Simulation summary

Compound  Symmetry  Case  Theory  Result
tetragonal In₃AgSc₄  #123  (103) slab  DFT (r2SCAN)  vacuum work function 3.9 eV
Y3GaN2  P63/mmc  -  hybrid DFT (HSE06)  density 5.61 g/cc; energy above the convex hull of competing phases 104 meV/atom
monoclinic TaS₅  #11  -  DFT (r2SCAN)  volume 22 Å³/atom
tetragonal BiCdAu₂  #123  -  DFT (r2SCAN)  elastic shear modulus 11 GPa; modulus of elasticity in tension 31 GPa